DFT results

We ran DFT-r2SCAN on PtGa (space group Pnma) and found that its states at the Fermi level is 0.25 per eV per atom. When rhombohedral hafnium zinc carbide Hf<sub>2</sub>ZnC (space group R-3m) is calculated with DFT-r2SCAN, the states at the Fermi level is 0.44 per eV per atom. We ran DFT-r2SCAN on beta-PdBi and found that its states at the Fermi level is 0.41 per eV per atom. We ran r²SCAN+rVV10 on SrRhBi (space group Pnma) and found that its states at the Fermi level is 0.58 per eV per atom. We ran DFT-r2SCAN on tetragonal intermetallic Tm<sub>2</sub>Os<sub>3</sub>Ga<sub>10</sub> (space group P4/mbm) and found that its states at the Fermi level is 0.18 per eV per atom. We ran r²SCAN+rVV10 on In2SnAs3 (space group Imm2) and found that its states at the Fermi level is 0.20 per eV per atom. When tetragonal intermetallic HfZrPd<sub>2</sub> (space group P4/mmm) is calculated with DFT-r2SCAN, the states at the Fermi level is 0.95 per eV per atom. We ran DFT-r2SCAN on PdPtCuAu (space group P4mm) and found that its states at the Fermi level is 0.59 per eV per atom. When cubic intermetallic La<sub>3</sub>Mg<sub>5</sub> (space group Im-3m) is calculated with DFT-r2SCAN, the states at the Fermi level is 0.83 per eV per atom. We ran DFT-r2SCAN on cubic intermetallic La<sub>6</sub>FeSn<sub>2</sub> (space group Fm-3m) and found that its states at the Fermi level is 0.66 per eV per atom. When tetragonal barium magnesium gallium silicide BaMg<sub>2</sub>GaSi (space group I4mm) is calculated with DFT-r2SCAN, the states at the Fermi level is 0.30 per eV per atom. We ran DFT-r2SCAN on monoclinic chromium vanadium sulfide Cr<sub>2</sub>V<sub>4</sub>S<sub>9</sub> (space group C2/c) and found that its states at the Fermi level is 0.40 per eV per atom. When tetragonal intermetallic CaY<sub>4</sub>In<sub>5</sub> (space group P4/mmm) is calculated with DFT-r2SCAN, the states at the Fermi level is 0.55 per eV per atom. We ran DFT-r2SCAN on orthorhombic europium bismuth sulfide Eu<sub>2</sub>BiS<sub>4</sub> (space group Pnma) and found that its states at the Fermi level is 1.13 per eV per atom. When LaYCu4 (space group Immm) is calculated with DFT-r2SCAN, the states at the Fermi level is 0.54 per eV per atom. When tetragonal intermetallic SrPt<sub>2</sub>Zn<sub>2</sub> (space group I4/mmm) is calculated with DFT-r2SCAN, the states at the Fermi level is 0.29 per eV per atom. We ran DFT-r2SCAN on tetragonal intermetallic Sr<sub>2</sub>AgZn<sub>4</sub>Sn<sub>3</sub> (space group P-4m2) and found that its states at the Fermi level is 0.30 per eV per atom. We ran DFT-r2SCAN on ScZrCoIr (space group F-43m) and found that its states at the Fermi level is 0.33 per eV per atom. We ran DFT-r2SCAN on hexagonal zirconium ruthenium antimonide Zr<sub>6</sub>RuSb<sub>2</sub> (space group P-62m) and found that its states at the Fermi level is 0.96 per eV per atom. We ran DFT-r2SCAN on orthorhombic intermetallic SrMgPdZn<sub>2</sub> (space group Imm2) and found that its states at the Fermi level is 0.44 per eV per atom. When tetragonal intermetallic WPt<sub>8</sub> (space group I4/mmm) is calculated with DFT-r2SCAN, the states at the Fermi level is 0.86 per eV per atom. When La2MnAgAs2O2 (space group P-4m2) is calculated with DFT-r2SCAN, the states at the Fermi level is 0.26 per eV per atom. When tetragonal SrMo<sub>2</sub>Ge<sub>2</sub>C (space group P4/mmm) is calculated with DFT-r2SCAN, the states at the Fermi level is 0.43 per eV per atom. When orthorhombic strontium iridium silicide Sr<sub>2</sub>Ir<sub>5</sub>Si<sub>4</sub> (space group Fmmm) is calculated with DFT-r2SCAN, the states at the Fermi level is 0.39 per eV per atom. When monoclinic intermetallic Co<sub>2</sub>PdPt<sub>8</sub> (space group C2/m) is calculated with DFT-r2SCAN, the states at the Fermi level is 0.94 per eV per atom. We ran DFT-r2SCAN on WBe22 (space group Fd-3m) and found that its states at the Fermi level is 0.16 per eV per atom. When LaMg2Ga (space group Cmcm) is calculated with DFT-r2SCAN, the states at the Fermi level is 0.26 per eV per atom. When tetragonal barium platinum tin germanide Ba<sub>2</sub>Pt<sub>3</sub>Sn<sub>4</sub>Ge (space group P-4m2) is calculated with DFT-r2SCAN, the states at the Fermi level is 0.43 per eV per atom. When tetragonal intermetallic Ag<sub>12</sub>GaSn<sub>3</sub> (space group P4/mmm) is calculated with DFT-r2SCAN, the states at the Fermi level is 0.29 per eV per atom. When tetragonal intermetallic Y<sub>5</sub>Ni<sub>2</sub>Zn (space group I4/mcm) is calculated with DFT-r2SCAN, the states at the Fermi level is 0.94 per eV per atom. We ran r²SCAN+U on monoclinic SrCa<sub>5</sub>Mn<sub>4</sub>Ga<sub>2</sub>O<sub>16</sub> (space group Pm) and found that its states at the Fermi level is 0.098 per eV per atom. When Ca3ZrZn4 (space group P4/mmm) is calculated with DFT-r2SCAN, the states at the Fermi level is 0.57 per eV per atom.